Calculated properties

When chalcopyrite silver gallium selenide(110) (8.4 Å thin film) is calculated with DFT (LDA) (remark: doubtful: it includes the strain energy of another functional's geometry), the surface energy is 0.45 J/m2. When Ag substituting for Mg (site 1 of 2) in Mg3Zn2O5 [R-3m] (1 in 12) is calculated with DFT-PBE, the unit-cell parameter a is 3.049 angstrom, the c lattice constant is 37.35 angstrom, the mean distance between the dopant and its 6 nearest neighbours is 2.274 angstrom and the change in average atomic volume is 1.925 %. We ran PBE+D3(BJ) on CdSn5O6 [#6] and found that its unit-cell parameter a is 6.030 angstrom, its lattice parameter b is 3.897 angstrom, its c lattice constant is 8.927 angstrom, its mass per unit volume is 6.400 g/cm^3, its mean nearest-neighbor separation is 2.182 angstrom and its lattice parameter β (conventional cell) is 97.24 °. When the (010) surface of MoP2 [Cmc21] (22.3 Å film) is calculated with DFT-PBEsol, the mean nearest-neighbor separation is 2.268 angstrom, the height difference between the highest and lowest nuclei in the film is 21.24 angstrom and the closest atom–atom distance is 2.154 angstrom. When a two-dimensional (2D) nanosheet of 2H-vanadium disulfide (number of layers: 2) is calculated with PBE+D3(BJ), the mean nearest-neighbor separation is 2.349 angstrom, the distance between the outermost atomic planes is 8.859 angstrom and the average spacing between adjacent layers is 5.864 angstrom. When a sheet of GeSb2Se4 is calculated with DFT-PBEsol (remark: doubtful), the IP is 5.55 eV. We ran DFT-PBE on KNaH2S2 [Pm] and found that its direction-averaged hole mass m_h (harmonic mean) is 1.038 mₑ. We ran revPBE on B2 RuTi(110) [#221] (8.7 Å thin film) and found that its electronic density of states near the Fermi level (within about 0.2 eV) is 0.735 states/eV per atom.